| compound | space group | case | method | remark | result | experiment |
|---|---|---|---|---|---|---|
| Na2LaO6I | R-3 | substitutional nitrogen impurity at the oxygen site (NO), 1/18 substitution | r2SCAN | - | substitutional energy 4.94 eV | - |
| Ba2Ag2S2Se | C2/m | - | r2SCAN+D4 | - | direction-averaged hole mass mh (harmonic mean) 0.839 m_e | - |
| chalcopyrite CuAlTe2 | - | substitutional manganese impurity at the aluminum site (MnAl), 1/10 substitution | r2SCAN | doubtful: the moment doesn't fit the electron count, so bands are partly filled on this k-mesh | net spin magnetic moment per cell 4.25 μB; largest on-site spin moment 4.382 μB | - |
| CuInS2 | R3m | (11-20) surface, 3.9 Å film | N12-SX | - | calculated minimum direct band gap 2.485 eV | bulk CuInS2 (chalcopyrite, I-42d): band gap = 1.55 eV (direct) |
| Hf3Se2 | I4/mmm | 2D sheet, 2-layer slab | r2SCAN+D3(BJ) | doubtful | WF 3.91 eV | - |
| Ta8Pd | - | (100) film, about 10 Å thick, with Ti for the outermost Ta | r2SCAN | doubtful | largest on-site spin moment 0.707 μB | - |
| GeSi3C3Sn | Amm2 | - | HSE12 | - | mean density of states in a window of roughly ±0.4 eV centred on EF 0.038 states/eV per atom | - |
| tau-MnAl | - | substitutional niobium impurity at the aluminum site (NbAl), doped with 12.5% niobium | PBEsol+DMFT | - | largest persistent d-electron local moment in the paramagnet 2.313 μB; largest equal-time local magnetic moment of any d shell 2.838 μB | - |
| TaWMo2C4 | P3m1 | neutral missing carbon atom (VC) (next to 6 Mo), 32-atom host supercell, chemical potentials taken from the elemental phases | PBEsol | - | formation energy 2.06 eV | - |
| CaY2As2 | P4/mbm | (101) facet, film 10.5 angstroms in thickness | r2SCAN | - | electron affinity (EA) 3.05 eV | - |
| Hf2PtNiSi2 | R3m | - | HSE06 | - | elastic stiffness c33 297.9 GPa; elastic stiffness c44 81.23 GPa; VRH Poisson's ratio 0.287; polycrystalline P-wave velocity 5.119 km/s; polycrystalline transverse sound velocity 2.799 km/s; Debye temperature ΘD from the average sound velocity 359.4 K | - |
| Ra2TeH2 | I4/mmm | (101) facet, film 4.2 angstroms in thickness | PBEsol | - | electron affinity (EA) 1.20 eV | - |
| NbV2C2 | R-3m | neutral missing carbon atom (Va_C), 35-atom supercell | r2SCAN | - | mean outward relaxation of the nearest neighbours around the defect 0.067 Å; maximum atomic displacement in the host lattice 0.097 Å | - |
| Ca6SiGeO2 | Fm-3m | - | HSE06 | doubtful: the cell and its end members may not have kept one structure | energy of mixing ΔE_mix (reference states: Ca3GeO and Ca3SiO, both in space group Pm-3m) 0.079 meV atom⁻¹ | - |
| orthorhombic Cu3Ge | - | (001) facet, film 13.5 angstroms in thickness | PBEsol | - | γ_surf 1.15 J m⁻² | - |
| BaMgS2 | Pnma | (001) facet, film 13.8 angstroms in thickness | r2SCAN+rVV10 | doubtful: the cell's symmetry or starting geometry may have kept it from a lower structure | γ_surf 0.76 J m⁻² | - |